Calculated properties

compound	system	theory	remark	result
Si2H6* → SiH3SiH2* + H* over Si-terminated TaSi2(10-12) in the presence of 7.9 CH3 per nm²	slab cell with a surface area of 1.53 nm²	harmonic transition-state theory on rev-vdW-DF2	this method missed its lab check on clean surfaces' barriers; the surface itself rearranges; an adsorbed state may be short-lived; it may split as it lands; the layer has a lower arrangement that the search missed; the layer rearranges into a higher form than its reference, and a lower one may exist; the barrier may be too low, as DFT didn't follow the whole path	log10 of the rate constant of the forward reaction in s⁻¹ at 200 °C 9.6; log10 of the rate constant of the forward reaction in s⁻¹ at 300 °C 9.7; log10 of the rate constant of the forward reaction in s⁻¹ at 400 °C 9.8
dissociation of adsorbed Al(CH2CHCH2)I2 into Al(CH2CHCH2)I* and I* on Al-terminated NiAl(100)	-	harmonic transition-state theory on rev-vdW-DF2	this method missed its lab check on barriers	log10 of the rate constant of the forward reaction in s⁻¹ at 200 °C 11.5; log10 of the rate constant of the forward reaction in s⁻¹ at 300 °C 11.7; log10 of the rate constant of the forward reaction in s⁻¹ at 400 °C 11.8; log10 of the backward rate constant in site⁻¹ s⁻¹ at 300 °C and unit coverages 10.3; log10 of the fraction of gas-phase collisions with the surface that lead to reaction at 300 °C 0.0
the reaction IrCl3* → IrCl2* + Cl* on Ir(111) precovered with 7.8 CO per nm²	1.03 nm² cell	harmonic transition-state theory on optB88-vdW//rev-vdW-DF2	the same calculation in rev-vdW-DF2 missed its lab check on clean surfaces' barriers; the layer rearranges into a higher form than its reference, and a lower one may exist; may be too fast, as any rise to the separated fragments isn't counted	log10 of the rate constant of the forward reaction in s⁻¹ at 200 °C 7.1; log10 of the rate constant of the forward reaction in s⁻¹ at 300 °C 8.0; log10 of the rate constant of the forward reaction in s⁻¹ at 400 °C 8.7; log10(reaction probability per collision from the gas) at 300 °C, site blocking by the layer ignored 0.0
reaction Ru(Me-amd)2(CO)2* → Ru(Me-amd)2(CO)* + CO* on Ru(10-15) precovered with 5.9 O per nm²	1.69 nm² cell, Me-amd: N,N'-dimethylacetamidinate	harmonic transition-state theory on rev-vdW-DF2	this method missed its lab check on clean surfaces' barriers; the layer rearranges into a higher form than its reference, and a lower one may exist; the search may have missed a lower arrangement of the layer; only an estimate, as no saddle converged; may be too fast, as any rise to the separated fragments isn't counted	log10 of the rate constant of the forward reaction in s⁻¹ at 200 °C 6.5; log10 of the rate constant of the forward reaction in s⁻¹ at 300 °C 7.7; log10 of the rate constant of the forward reaction in s⁻¹ at 400 °C 8.5; log10(reaction probability per collision from the gas) at 300 °C, site blocking by the layer ignored 0.0
surface dissociation step SiI3OCH(CH3)2* + * → SiI2OCH(CH3)2* + I* on Si/Ti-terminated Ti5Si3(0001)	-	harmonic transition-state theory on r²SCAN+rVV10//rev-vdW-DF2	the same calculation in rev-vdW-DF2 missed its lab check on barriers; run without spin, with rev-vdW-DF2's change with spin added; the program warned about an electronic state; an adsorbate has partly split; it probably has a faster way to split	log10 of the rate constant of the forward reaction in s⁻¹ at 200 °C 11.4; log10 of the rate constant of the forward reaction in s⁻¹ at 300 °C 11.6; log10 of the rate constant of the forward reaction in s⁻¹ at 400 °C 11.7
elementary step SiCl2N(CH3)2* → SiClN(CH3)2* + Cl* on the Si-terminated (210) surface of HfSi (cell with b < c < a)	-	harmonic transition-state theory on rev-vdW-DF2	this method missed its lab check on barriers	log10 of the rate constant of the forward reaction in s⁻¹ at 200 °C 12.5; log10 of the rate constant of the forward reaction in s⁻¹ at 300 °C 12.5; log10 of the rate constant of the forward reaction in s⁻¹ at 400 °C 12.5; log10 of the backward rate constant in site⁻¹ s⁻¹ at 300 °C and unit coverages 8.8
reaction MoH2Cp2* → MoH2(cyclo[CCHCHCHCH])(Cp)* + H* on Mo(321) precovered with 1.8 (Cp) per nm²	slab cell with a surface area of 1.67 nm²	harmonic transition-state theory on optB88-vdW//rev-vdW-DF2	the same calculation in rev-vdW-DF2 missed its lab check on clean surfaces' barriers; an adsorbate's ring lies on the surface, and has nearly left its metal; an adsorbed state may be short-lived; it may split as it lands; may be too fast, as any rise to the separated fragments isn't counted	log10 of the rate constant of the forward reaction in s⁻¹ at 200 °C 5.7; log10 of the rate constant of the forward reaction in s⁻¹ at 300 °C 6.8; log10 of the rate constant of the forward reaction in s⁻¹ at 400 °C 7.6
the reaction CH3N(CH2)NH* → CH3N(CH)NH* + H* on Pt(111)	-	harmonic transition-state theory on optB88-vdW//rev-vdW-DF2	the same calculation in rev-vdW-DF2 missed its lab check on barriers	log10 of the rate constant of the forward reaction in s⁻¹ at 200 °C 9.3; log10 of the rate constant of the forward reaction in s⁻¹ at 300 °C 10.3; log10 of the rate constant of the forward reaction in s⁻¹ at 400 °C 11.0; log10 of the backward rate constant in site⁻¹ s⁻¹ at 300 °C and unit coverages 8.1
reaction HfH(Cp)* → Hf(Cp)* + H* on Hf/N-terminated HfN(100)	-	harmonic transition-state theory on optB88-vdW//rev-vdW-DF2	the same calculation in rev-vdW-DF2 missed its lab check on barriers	log10 of the rate constant of the forward reaction in s⁻¹ at 200 °C 0.9; log10 of the rate constant of the forward reaction in s⁻¹ at 300 °C 3.2; log10 of the rate constant of the forward reaction in s⁻¹ at 400 °C 4.7; log10 of the backward rate constant in site⁻¹ s⁻¹ at 300 °C and unit coverages 9.5
Co(CO)3(NO)* → Co(CO)2(NO)* + CO* on Si-terminated CoSi2(111) with 5.4 CH3 nm⁻² preadsorbed	slab cell with a surface area of 1.12 nm²	harmonic transition-state theory on optB88-vdW//rev-vdW-DF2	the same calculation in rev-vdW-DF2 missed its lab check on clean surfaces' barriers; the surface itself rearranges; may be too fast, as any rise to the separated fragments isn't counted	log10 of the rate constant of the forward reaction in s⁻¹ at 200 °C 5.6; log10 of the rate constant of the forward reaction in s⁻¹ at 300 °C 6.7; log10 of the rate constant of the forward reaction in s⁻¹ at 400 °C 7.5
the reaction Al(CH3CH(CH2)CH3)3Cl* → Al(CH3CH(CH2)CH3)2Cl* + CH3CH(CH2)CH3* on Al-terminated Ni2Al3(10-11)	-	harmonic transition-state theory on rev-vdW-DF2	this method missed its lab check on barriers; an earlier saddle may be higher	log10 of the rate constant of the forward reaction in s⁻¹ at 200 °C 8.3; log10 of the rate constant of the forward reaction in s⁻¹ at 300 °C 9.2; log10 of the rate constant of the forward reaction in s⁻¹ at 400 °C 9.8; log10 of the backward rate constant in site⁻¹ s⁻¹ at 300 °C and unit coverages 0.5
reaction HCOOH* → COOH* + H* on Rh(111) precovered with 1.3 hfac per nm²	1.57 nm² cell, hfac: hexafluoroacetylacetonate	harmonic transition-state theory on r²SCAN+rVV10//rev-vdW-DF2	the same calculation in rev-vdW-DF2 missed its lab check on clean surfaces' barriers; the slab's lower magnetic state isn't used	log10 of the rate constant of the forward reaction in s⁻¹ at 200 °C 8.5; log10 of the rate constant of the forward reaction in s⁻¹ at 300 °C 9.2; log10 of the rate constant of the forward reaction in s⁻¹ at 400 °C 9.7; log10 of the backward rate constant in site⁻¹ s⁻¹ at 300 °C and unit coverages 2.4
reaction SiH3CH3* → CH3* + SiH3* on Si-terminated MnP-type RhSi(011) (axes b < a < c) precovered with 4.4 CH2CHCH2 per nm²	slab cell with a surface area of 1.58 nm²	harmonic transition-state theory on rev-vdW-DF2	this method missed its lab check on clean surfaces' barriers; the barrier may be too high, as the path starts above the reactants' lowest state; the layer rearranges into a higher form than its reference, and a lower one may exist	log10 of the rate constant of the forward reaction in s⁻¹ at 200 °C -32.8; log10 of the rate constant of the forward reaction in s⁻¹ at 300 °C -25.1; log10 of the rate constant of the forward reaction in s⁻¹ at 400 °C -19.8; log10(reaction probability per collision from the gas) at 300 °C, site blocking by the layer ignored -37.7
Si3H8* → SiH3SiH2SiH2* + H* over Si-terminated NiSi2(111) in the presence of 7.8 CO per nm²	slab cell with a surface area of 1.15 nm²	harmonic transition-state theory on r²SCAN+rVV10//rev-vdW-DF2	the same calculation in rev-vdW-DF2 missed its lab check on clean surfaces' barriers; the surface itself rearranges; the layer rearranges into a lower form than its reference; an adsorbed state may be short-lived; the layer has a lower arrangement that the search missed; counts from the reactant's rearranged layer; the top may be too high, as its layer is in a higher form than the reactant's; the layer is metastable	log10 of the rate constant of the forward reaction in s⁻¹ at 200 °C 4.1; log10 of the rate constant of the forward reaction in s⁻¹ at 300 °C 5.3; log10 of the rate constant of the forward reaction in s⁻¹ at 400 °C 6.2
the reaction RuCl4* + H* → RuCl3* + HCl* on Al/Ru-terminated RuAl(110)	-	harmonic transition-state theory on r²SCAN+rVV10//rev-vdW-DF2	the same calculation in rev-vdW-DF2 missed its lab check on barriers; the energy of spin polarization is rev-vdW-DF2's; only an estimate, as no saddle converged; the slab's lower magnetic state isn't used	log10 of the site-normalized forward rate constant in s⁻¹ at unit coverages, 200 °C -12.3; log10 of the site-normalized forward rate constant in s⁻¹ at unit coverages, 300 °C -7.4; log10 of the site-normalized forward rate constant in s⁻¹ at unit coverages, 400 °C -3.9; log10 of the backward rate constant in site⁻¹ s⁻¹ at 300 °C and unit coverages 9.7
CH2C(CH2)NCH* → CH2C(CH2)N* + CH* on the Ni/Si-terminated NiSi(010) surface (b < a < c)	-	harmonic transition-state theory on RPBE//rev-vdW-DF2	the saddle has no imaginary mode on a rigid slab	log10 of the rate constant of the forward reaction in s⁻¹ at 200 °C 3.0; log10 of the rate constant of the forward reaction in s⁻¹ at 300 °C 4.8; log10 of the rate constant of the forward reaction in s⁻¹ at 400 °C 6.1; log10 of the backward rate constant in site⁻¹ s⁻¹ at 300 °C and unit coverages -1.3